DFT results

| formula | symmetry | system | theory | remark | result |
|---|---|---|---|---|---|
| Hg2SiS4 | I-4 | P_{S} defect | r²SCAN+rVV10, against HSE06's band edges | - | donor transition level below the conduction band minimum 1.23 eV; acceptor level position above Ev 1.01 eV; min(ET − EV, EC − ET) for the deepest defect level 1.01 eV; photon energy at the acceptor emission maximum 0.77 eV; classical carrier capture barrier ΔEb 0.26 eV |
| La3GaO6 | Cmc21 | interstitial Cl | r²SCAN, against HSE06's band edges | - | donor transition level below the conduction band minimum 3.59 eV; acceptor level position above Ev 1.90 eV; min(ET − EV, EC − ET) for the deepest defect level 1.90 eV |
| tetraarsenic triselenide | Pnma | Li_{i} defect | r²SCAN+rVV10, against HSE06's band edges | relaxed again to a volume 10% larger than its try's | donor transition level below the conduction band minimum 0.63 eV; acceptor level position above Ev 1.78 eV; min(ET − EV, EC − ET) for the deepest defect level 0.63 eV |
| CdGa4Sb4S | R3m | Na_{i} defect | a hydrogen-like model (on r²SCAN+rVV10's band mass) | a hydrogen-like estimate | donor transition level below the conduction band minimum 0.01 eV; min(ET − EV, EC − ET) for the deepest defect level 0.01 eV |
| Cd2SnSiAs4 | I-4 | Bi_{Sn} defect | r²SCAN+rVV10, against HSE06's band edges | - | donor transition level below the conduction band minimum 0.32 eV; min(ET − EV, EC − ET) for the deepest defect level 0.32 eV; defect emission peak energy 0.49 eV; classical carrier capture barrier ΔEb 0.58 eV |
| Ba2Bi2O5 | P2_1/c | Mg_{Bi} defect | r²SCAN, against HSE06's band edges | - | donor transition level below the conduction band minimum 2.18 eV; min(ET − EV, EC − ET) for the deepest defect level 0.76 eV; ionisation energy of the Mg acceptor (EA − E_VBM) 0.76 eV |
| Ca2Bi2O5 | P-1 | Sn_{Bi} defect | r²SCAN, against HSE06's band edges | - | donor transition level below the conduction band minimum 1.81 eV; acceptor level position above Ev 1.94 eV; min(ET − EV, EC − ET) for the deepest defect level 1.81 eV |
| PbZrS3 | Pnma | Ga_{Zr} defect | r²SCAN, against HSE06's band edges | relaxed again to a volume 10% larger than its try's | donor transition level below the conduction band minimum 1.35 eV; min(ET − EV, EC − ET) for the deepest defect level 0.67 eV; ionisation energy of the Ga acceptor (EA − E_VBM) 0.67 eV |
| In2SnO5 | Pnma | interstitial Zn | a hydrogen-like model (on r²SCAN's band mass) | a hydrogen-like estimate | donor transition level below the conduction band minimum 0.01 eV; min(ET − EV, EC − ET) for the deepest defect level 0.04 eV |
| ZnInAsSe | R3m | interstitial Cu | a hydrogen-like model (on r²SCAN+rVV10's band mass) | a hydrogen-like estimate | donor transition level below the conduction band minimum 0.01 eV; min(ET − EV, EC − ET) for the deepest defect level 0.01 eV |
| La3Sb5O12 | I-43m | Zn_{Sb} defect | r²SCAN, against HSE06's band edges | - | donor transition level below the conduction band minimum 3.35 eV; acceptor level position above Ev 0.96 eV; min(ET − EV, EC − ET) for the deepest defect level 0.96 eV |
| ZrSnO4 | Cmmm | Pb_{Sn} defect | r²SCAN, against HSE06's band edges | - | donor transition level below the conduction band minimum 3.63 eV; acceptor level position above Ev 3.18 eV; min(ET − EV, EC − ET) for the deepest defect level 0.71 eV |